Relaxed structures from a DFT study of one Zr atom on free-standing monolayer 1H-MoSe2 with O in place of one Se of the upper face

They can include metastable forms and reference structures, such as a clean host or a free molecule. Learned potentials proposed many of the starting structures, and made any amorphous part.

A slab (Mo27OSe53Zr, net moment 2 μB), relaxed in r2SCAN+rVV10:
82
Lattice="14.8664 8.5831 0 -14.8664 8.5831 0 0 0 17" pbc="T T F"
Se -0.084 0.416 6.181
Se 1.882 14.014 6.416
Se 1.674 3.109 6.474
Se 4.954 2.861 6.628
Se -1.729 3.021 6.581
Se -0.021 5.85 6.646
Se -11.668 8.511 6.575
Se 5.087 14.189 6.601
Se -6.582 5.667 6.71
Se 6.625 5.723 6.735
Se -3.332 5.752 6.704
Se 3.327 5.806 6.673
Se -8.28 8.546 6.654
Se -4.983 8.577 6.71
Se -1.678 8.624 6.741
Se 1.643 8.639 6.743
Se 4.997 8.585 6.749
Se -6.603 11.434 6.738
Se 3.34 11.36 6.74
Se 6.653 11.374 6.747
Se 8.319 8.552 6.807
Se 9.919 11.367 6.761
Se -0.1 11.462 6.826
Se -4.922 14.261 6.828
Se 11.586 8.446 6.871
Se -3.28 11.491 6.877
Se -1.397 14.464 7.365
Mo 0.897 15.865 7.681
Mo 1.547 1.236 8.065
Mo -1.564 1.167 8.208
Mo -0.001 3.91 8.24
Mo 3.431 15.081 8.213
Mo 3.288 3.851 8.269
Mo -8.265 6.636 8.331
Mo 1.648 6.703 8.344
Mo -9.981 9.512 8.252
Mo -3.304 3.84 8.361
Mo 8.239 6.634 8.45
Mo -4.978 6.667 8.37
Mo -1.67 6.699 8.36
Mo 4.958 6.676 8.381
Mo -6.666 9.498 8.356
Mo -3.362 9.488 8.412
Mo -0.023 9.53 8.435
Mo 3.335 9.511 8.415
Mo 6.639 9.503 8.437
Mo 1.652 12.294 8.373
Mo -8.304 12.366 8.352
Mo 4.997 12.368 8.373
Mo 8.279 12.364 8.401
Mo 9.964 9.504 8.467
Mo -5.024 12.362 8.485
Mo -1.673 12.326 8.654
Mo -3.453 15.115 8.674
O 0.094 0.253 9.122
Zr -0.869 15.673 9.709
Se -11.758 8.573 9.753
Se 1.566 14.388 9.796
Se 1.614 2.901 9.909
Se -9.998 11.382 9.942
Se -1.577 2.929 9.969
Se -6.625 5.714 10.024
Se -3.314 5.73 10.025
Se -0.001 5.736 9.98
Se 3.283 5.7 9.99
Se -5.043 8.539 10.043
Se -8.379 8.562 9.961
Se 4.967 14.289 10.018
Se -4.916 2.868 10.065
Se 6.538 5.661 10.051
Se -1.686 8.549 10.064
Se 4.97 8.549 10.079
Se 1.66 8.551 10.054
Se 8.286 8.557 10.108
Se 11.785 8.642 10.126
Se -3.433 11.274 10.142
Se -6.726 11.365 10.054
Se 3.334 11.433 10.05
Se 6.627 11.429 10.067
Se 9.703 5.628 10.223
Se 0.069 11.375 10.152
Se -2.157 13.841 10.819

A slab (Mo27OSe53Zr, net moment 2 μB), relaxed in r2SCAN+rVV10:
82
Lattice="14.8664 8.5831 0 -14.8664 8.5831 0 0 0 17" pbc="T T F"
Se 0.009 0.697 6.209
Se -2.013 13.913 6.51
Se -1.748 3.188 6.738
Se 11.554 8.555 6.758
Se -4.997 2.896 6.906
Se 1.729 3.052 6.851
Se -0.004 5.865 6.939
Se 8.222 8.532 6.933
Se -5.127 14.19 6.876
Se -6.627 5.734 7.036
Se 3.311 5.747 7.011
Se 6.551 5.653 7.018
Se -3.361 5.846 6.971
Se 4.958 8.548 7.017
Se -1.68 8.633 7.035
Se 1.661 8.608 7.04
Se -3.397 11.319 7.012
Se -9.938 11.37 7.046
Se -6.684 11.375 7.048
Se 6.598 11.413 7.027
Se -11.607 8.436 7.093
Se -8.331 8.555 7.097
Se -5.03 8.59 7.058
Se 0.081 11.429 7.061
Se 3.323 11.43 7.106
Se 4.985 14.238 7.082
Se 1.564 14.353 7.502
Zr -0.704 15.828 7.5
Mo -1.671 1.256 8.258
Mo 1.463 1.116 8.407
Mo -3.427 15.14 8.415
Mo -0.031 3.907 8.503
Mo 9.935 9.521 8.499
Mo -3.332 3.889 8.555
Mo 8.244 6.629 8.619
Mo -1.674 6.709 8.647
Mo -1.688 12.321 8.578
Mo 8.277 12.372 8.645
Mo 3.284 3.822 8.652
Mo -8.249 6.633 8.741
Mo 4.954 6.649 8.685
Mo -4.98 6.691 8.696
Mo 1.645 6.689 8.664
Mo -10.016 9.49 8.719
Mo -6.668 9.511 8.742
Mo -3.36 9.509 8.718
Mo -0.011 9.532 8.707
Mo 3.346 9.486 8.71
Mo 6.638 9.484 8.652
Mo -8.308 12.353 8.707
Mo -5.009 12.37 8.652
Mo 5.015 12.343 8.758
Mo 1.712 12.252 8.86
Mo 3.496 15.086 8.888
O -0.183 0.243 9.218
Mo 0.929 15.751 9.545
Se -1.404 14.507 9.889
Se 11.716 8.585 9.983
Se -1.657 2.88 10.149
Se 1.525 2.855 10.199
Se 8.365 8.557 10.24
Se 9.971 11.379 10.217
Se -3.305 5.71 10.301
Se -0.026 5.71 10.271
Se 3.279 5.704 10.332
Se 6.619 5.703 10.331
Se 5.017 8.529 10.348
Se -11.898 8.56 10.333
Se 6.704 11.356 10.345
Se -3.319 11.474 10.314
Se -4.913 14.315 10.263
Se 4.873 2.829 10.358
Se -6.561 5.663 10.356
Se -8.344 8.562 10.391
Se -4.998 8.567 10.392
Se -1.674 8.565 10.353
Se 1.649 8.556 10.353
Se 3.415 11.289 10.435
Se -6.635 11.443 10.366
Se -0.084 11.423 10.378
Se 5.145 14.193 10.5
Se 2.034 13.953 10.791

A slab (Mo27OSe53Zr, net moment 2 μB), relaxed in r2SCAN+rVV10:
82
Lattice="14.8664 8.5831 0 -14.8664 8.5831 0 0 0 17" pbc="T T F"
Se 0.23 0.814 6.377
Se -2.226 13.698 6.584
Zr -0.75 15.708 6.741
Se 11.654 8.536 6.971
Se -1.658 3.041 7.068
Se -5.094 14.208 7.148
Se -4.955 2.874 7.159
Se 1.799 3.071 7.177
Se -3.32 5.748 7.244
Se 0.027 5.8 7.22
Se -11.509 8.616 7.176
Se 4.968 8.584 7.249
Se 8.254 8.563 7.17
Se -3.429 11.212 7.24
Se 0.01 11.349 7.182
Se 3.293 11.444 7.235
Se 6.593 11.447 7.226
Se 4.929 14.315 7.241
Se 4.984 2.88 7.269
Se -6.623 5.712 7.252
Se 6.583 5.703 7.26
Se 3.345 5.774 7.269
Se -5.004 8.52 7.289
Se -1.675 8.542 7.266
Se -8.264 8.567 7.275
Se 1.677 8.575 7.255
Se -6.657 11.379 7.264
Se 1.474 14.388 7.361
Mo -1.444 1.044 8.52
Mo -3.289 15.108 8.627
Mo 1.64 1.067 8.673
Mo 9.988 9.504 8.738
Mo -3.287 3.794 8.832
Mo 0.029 3.856 8.806
Mo -1.704 12.265 8.752
Mo 3.359 3.876 8.932
Mo -4.978 6.629 8.935
Mo -11.588 6.726 8.88
Mo -8.28 6.651 8.915
Mo -1.644 6.651 8.913
Mo 1.674 6.687 8.923
Mo 4.978 6.699 8.933
Mo 8.269 6.67 8.86
Mo -9.927 9.547 8.907
Mo -0.003 9.503 8.896
Mo 3.322 9.547 8.907
Mo 6.641 9.535 8.873
Mo -4.992 12.34 8.876
Mo -8.25 12.388 8.938
Mo 1.597 12.351 8.87
Mo 4.935 12.406 8.893
Mo 8.27 12.367 8.869
Mo -3.344 9.432 8.955
Mo -6.631 9.5 8.954
Mo -0.001 15.557 9.134
O 0.055 0.241 9.679
Se 11.794 8.529 10.209
Se -1.581 2.748 10.401
Se -1.689 14.249 10.366
Se -4.876 14.319 10.449
Se 1.637 2.834 10.472
Se 0.015 5.683 10.549
Se -11.701 8.648 10.479
Se 8.38 8.597 10.473
Se 9.967 11.347 10.463
Se -3.303 11.409 10.521
Se -0.061 11.436 10.503
Se 6.616 11.435 10.533
Se 3.273 11.463 10.549
Se -3.291 5.643 10.553
Se -6.629 5.656 10.569
Se 6.656 5.742 10.572
Se 3.326 5.756 10.606
Se -4.992 8.515 10.623
Se -1.635 8.536 10.589
Se -8.311 8.553 10.587
Se 1.665 8.596 10.57
Se 5 8.618 10.566
Se -9.903 11.438 10.595
Se -6.601 11.43 10.594
Se 1.663 14.297 10.592
Se 4.903 14.318 10.551

A slab (Mo27OSe53Zr, net moment 2 μB), relaxed in r2SCAN+rVV10:
82
Lattice="14.8664 8.5831 0 -14.8664 8.5831 0 0 0 17" pbc="T T F"
Se -14.544 8.406 6.554
Se 1.703 2.821 6.929
Se -3.283 5.98 6.887
Se -11.386 8.529 6.882
Se 8.054 8.45 6.887
Se 1.795 14.192 6.882
Se -1.584 14.294 6.929
Se -4.957 2.871 7.014
Se -1.659 2.978 6.981
Se -9.806 5.671 6.957
Se -6.549 5.731 7.007
Se 3.295 5.69 6.987
Se 6.563 5.656 6.988
Se 0.017 5.76 6.986
Se 4.905 8.535 6.999
Se 11.467 8.545 6.982
Se -8.181 8.571 6.971
Se 1.662 8.583 6.982
Se -4.931 8.665 6.999
Se -1.609 8.668 6.988
Se -9.883 11.41 6.967
Se -6.594 11.449 6.982
Se 0.051 11.45 6.967
Se 3.361 11.396 6.971
Se 6.637 11.403 7.007
Se -3.272 11.481 6.987
Se -4.972 14.286 6.986
Zr -1.093 0.64 8.504
Mo -13.072 9.401 8.488
Mo 0.197 15.217 8.489
Mo 0.092 3.828 8.608
Mo 3.316 3.754 8.619
Mo -11.475 6.634 8.568
Mo -8.201 6.676 8.641
Mo 1.661 6.684 8.645
Mo -9.843 9.496 8.617
Mo 0.044 9.575 8.647
Mo -8.262 12.354 8.646
Mo -4.95 12.399 8.645
Mo -1.585 12.431 8.619
Mo 1.729 12.373 8.617
Mo 4.992 12.361 8.641
Mo -3.261 15.186 8.608
Mo -3.29 1.909 8.662
Mo -6.619 3.831 8.669
Mo -3.282 4.329 8.669
Mo 4.93 6.624 8.656
Mo 8.185 6.625 8.654
Mo -4.919 6.773 8.667
Mo -1.637 6.779 8.654
Mo 9.485 9.275 8.669
Mo 3.295 9.517 8.655
Mo 6.549 9.47 8.667
Mo -6.587 9.568 8.655
Mo -3.264 9.599 8.656
O -14.492 8.376 9.604
Se 1.666 2.704 10.221
Se -11.516 8.523 10.244
Se 1.736 14.309 10.244
Se -1.501 14.385 10.221
Se -4.956 2.871 10.33
Se -1.619 2.952 10.272
Se 6.563 5.645 10.319
Se -9.87 5.708 10.275
Se -6.575 5.745 10.313
Se 0.026 5.721 10.285
Se 3.281 5.655 10.298
Se 4.893 8.532 10.323
Se 11.509 8.524 10.272
Se -8.224 8.576 10.308
Se 1.655 8.579 10.318
Se -4.934 8.677 10.323
Se -1.599 8.674 10.319
Se -9.912 11.389 10.29
Se 3.336 11.431 10.308
Se 6.611 11.418 10.313
Se -6.595 11.457 10.318
Se -3.249 11.511 10.298
Se 0.055 11.486 10.29
Se -4.934 14.297 10.285
Se -3.272 5.984 10.446
Se 8.056 8.438 10.446

A slab (Mo27OSe53Zr, net moment 2 μB), relaxed in r2SCAN+rVV10:
82
Lattice="14.8664 8.5831 0 -14.8664 8.5831 0 0 0 17" pbc="T T F"
Se -0.024 16.581 5.421
Zr -0.002 0.559 7.504
Se -1.604 2.791 8.22
Se 1.596 2.793 8.221
Se -4.948 2.863 8.22
Se 4.939 2.864 8.22
Se -9.949 5.744 8.226
Se -6.622 5.738 8.218
Se -3.303 5.714 8.228
Se -0.005 5.713 8.236
Se 3.294 5.715 8.229
Se 6.612 5.738 8.219
Se 9.939 5.744 8.226
Se -11.712 8.588 8.233
Se -8.311 8.601 8.224
Se -4.964 8.601 8.223
Se -1.656 8.596 8.228
Se 1.646 8.596 8.229
Se 4.955 8.601 8.223
Se 8.301 8.601 8.225
Se 11.701 8.587 8.233
Se -6.61 11.459 8.219
Se -3.285 11.484 8.229
Se -0.005 11.475 8.23
Se 3.275 11.483 8.229
Se 6.6 11.459 8.219
Se -1.59 14.396 8.221
Se 1.58 14.396 8.222
Mo -6.605 3.824 9.873
Mo -3.29 3.788 9.88
Mo -0.005 3.796 9.901
Mo 3.282 3.789 9.881
Mo 6.596 3.824 9.873
Mo -8.285 6.689 9.875
Mo -4.962 6.682 9.873
Mo -1.656 6.677 9.883
Mo 1.646 6.677 9.884
Mo 4.952 6.682 9.874
Mo 8.276 6.689 9.875
Mo -6.632 9.55 9.872
Mo 6.623 9.55 9.872
Mo -9.982 9.551 9.88
Mo -3.306 9.561 9.879
Mo -0.005 9.556 9.886
Mo 3.297 9.561 9.88
Mo 9.973 9.55 9.881
Mo -4.952 12.417 9.878
Mo 4.943 12.417 9.878
Mo -1.631 12.452 9.89
Mo 1.621 12.452 9.89
Mo -3.261 15.281 9.888
Mo 3.252 15.282 9.887
Mo -0.005 15.468 9.867
Mo -1.512 0.886 9.951
Mo 1.503 0.887 9.953
O -0.005 0.015 11.007
Se -4.943 2.867 11.532
Se 4.934 2.867 11.532
Se -9.939 5.74 11.533
Se -6.62 5.736 11.528
Se -3.31 5.71 11.53
Se -0.005 5.723 11.541
Se 3.301 5.711 11.531
Se 6.611 5.736 11.529
Se 9.929 5.74 11.533
Se -8.301 8.602 11.524
Se -4.969 8.598 11.527
Se -1.661 8.596 11.538
Se 1.652 8.596 11.538
Se 4.96 8.599 11.527
Se 8.291 8.602 11.525
Se -6.615 11.456 11.53
Se -3.293 11.479 11.536
Se -0.005 11.474 11.545
Se 3.284 11.479 11.536
Se 6.606 11.457 11.53
Se -1.597 14.394 11.549
Se 1.588 14.394 11.549
Se -1.625 2.83 11.578
Se 1.616 2.831 11.579
Se -11.631 8.579 11.577
Se 11.622 8.579 11.577

A slab (Mo27OSe53Zr, net moment 2 μB), relaxed in r2SCAN+rVV10:
82
Lattice="14.8664 8.5831 0 -14.8664 8.5831 0 0 0 17" pbc="T T F"
Se 0.611 0.36 5.502
Zr 14.274 8.255 7.427
Se -1.602 2.81 8.137
Se 11.628 8.619 8.145
Se -1.6 14.365 8.146
Se 1.62 14.395 8.137
Se 1.598 2.783 8.156
Se -4.956 2.881 8.154
Se 4.925 2.857 8.167
Se -9.933 5.748 8.164
Se -6.619 5.738 8.163
Se -3.3 5.709 8.163
Se 0 5.711 8.165
Se 3.283 5.697 8.17
Se 6.599 5.729 8.166
Se 9.919 5.74 8.157
Se -11.67 8.596 8.156
Se -8.303 8.599 8.169
Se -4.969 8.593 8.166
Se -1.657 8.586 8.163
Se 1.648 8.585 8.164
Se 4.945 8.588 8.166
Se 8.267 8.602 8.164
Se -6.618 11.454 8.166
Se -3.295 11.463 8.164
Se 0.005 11.454 8.154
Se 3.282 11.475 8.163
Se 6.595 11.459 8.163
Mo 1.437 0.844 9.768
Mo -1.486 0.949 9.841
Mo -6.609 3.826 9.816
Mo -3.287 3.787 9.814
Mo -0.012 3.787 9.818
Mo 3.265 3.778 9.828
Mo 6.591 3.819 9.823
Mo -11.605 6.7 9.818
Mo -8.278 6.689 9.821
Mo -4.958 6.677 9.817
Mo -1.653 6.672 9.819
Mo 1.642 6.673 9.822
Mo 4.94 6.673 9.821
Mo 8.268 6.69 9.815
Mo 11.585 6.702 9.809
Mo -9.974 9.542 9.828
Mo -6.629 9.546 9.821
Mo 6.607 9.548 9.816
Mo -3.307 9.552 9.817
Mo -0.004 9.55 9.817
Mo 3.292 9.555 9.817
Mo 9.94 9.566 9.809
Mo -4.95 12.419 9.815
Mo -1.624 12.429 9.81
Mo 1.624 12.447 9.814
Mo 4.939 12.419 9.818
Mo 0.066 15.425 9.842
O 14.85 8.587 10.905
Se -1.627 2.829 11.498
Se 1.596 2.759 11.465
Se -4.949 2.863 11.471
Se 4.927 2.858 11.481
Se -9.936 5.747 11.474
Se -6.616 5.734 11.474
Se -3.303 5.708 11.469
Se -0.003 5.709 11.475
Se 3.284 5.701 11.478
Se 6.605 5.733 11.473
Se 9.932 5.748 11.466
Se -11.691 8.606 11.464
Se -8.299 8.597 11.477
Se -4.964 8.592 11.472
Se -1.657 8.589 11.473
Se 1.646 8.591 11.475
Se 4.948 8.592 11.472
Se 8.283 8.605 11.466
Se 11.635 8.59 11.47
Se -6.611 11.457 11.473
Se -3.285 11.474 11.466
Se -0.007 11.47 11.472
Se 3.28 11.472 11.469
Se 6.598 11.458 11.472
Se -1.622 14.385 11.471
Se 1.625 14.363 11.498

A slab (Mo27OSe53Zr, net moment 2 μB), relaxed in r2SCAN+rVV10:
82
Lattice="14.8664 8.5831 0 -14.8664 8.5831 0 0 0 17" pbc="T T F"
Se 0.008 0.369 6.55
Se -1.679 3.042 6.879
Se 1.694 3.043 6.879
Se 11.588 8.647 6.928
Se -11.571 8.651 6.923
Se -3.521 11.333 6.89
Se 3.537 11.334 6.879
Se -4.925 2.903 6.964
Se 4.942 2.905 6.963
Se -9.87 5.72 6.98
Se -6.602 5.732 6.979
Se 6.619 5.732 6.98
Se 9.887 5.717 6.987
Se -3.317 5.797 6.97
Se 0.006 5.84 6.954
Se 3.332 5.797 6.967
Se -8.29 8.594 6.984
Se -5.022 8.564 7
Se -1.675 8.629 7.007
Se 1.686 8.63 7.003
Se 5.038 8.564 6.994
Se 8.307 8.592 6.984
Se -6.685 11.44 6.989
Se 0.003 11.438 7.011
Se 6.704 11.44 6.982
Se -1.737 14.238 6.98
Se 1.745 14.244 6.974
Mo -1.589 1.147 8.485
Mo 1.606 1.145 8.484
Zr 0.004 15.9 8.5
Mo -6.553 3.834 8.643
Mo 6.568 3.835 8.645
Mo -3.287 3.894 8.615
Mo 0.007 3.912 8.564
Mo 3.302 3.895 8.613
Mo -8.248 6.681 8.64
Mo -1.666 6.726 8.64
Mo 1.681 6.727 8.637
Mo 8.263 6.68 8.644
Mo 11.522 6.749 8.608
Mo -11.507 6.751 8.601
Mo -9.957 9.58 8.615
Mo 9.973 9.579 8.617
Mo 5.052 12.36 8.647
Mo -4.978 6.678 8.654
Mo 4.993 6.679 8.651
Mo -6.665 9.541 8.656
Mo -3.391 9.519 8.669
Mo 0.007 9.519 8.667
Mo 3.405 9.521 8.661
Mo 6.68 9.542 8.651
Mo -2.092 12.16 8.673
Mo 2.107 12.162 8.66
Mo -5.037 12.36 8.657
Mo 0.006 13.364 8.658
O 0.008 0.429 9.6
Se -1.607 2.933 10.241
Se 1.623 2.932 10.239
Se -11.691 8.675 10.216
Se 11.708 8.676 10.219
Se -4.893 2.888 10.287
Se 4.906 2.889 10.287
Se -9.901 5.746 10.278
Se -6.611 5.727 10.315
Se 6.623 5.729 10.316
Se 9.914 5.747 10.286
Se -3.3 5.755 10.306
Se 0.009 5.765 10.272
Se 3.315 5.757 10.303
Se -8.331 8.597 10.295
Se -5.033 8.554 10.324
Se -1.671 8.599 10.314
Se 1.689 8.601 10.308
Se 5.046 8.557 10.318
Se 8.343 8.599 10.294
Se -6.698 11.445 10.32
Se 0.013 11.44 10.327
Se 6.71 11.446 10.314
Se -1.728 14.291 10.272
Se 1.746 14.291 10.265
Se -3.532 11.34 10.45
Se 3.545 11.343 10.438
